Q: What does B2GP-PLYP-D3(BJ)//ωB97X-D3(BJ) give for gaseous CoCl2(NCMe)⁺ (quintet, cation of: (acetonitrile)dichlorocobalt) (remark: the triplet is spin-contaminated, so the true gap may differ much)?
A: The electronic energy of the S = 1 state relative to the S = 2 state is 0.48 eV.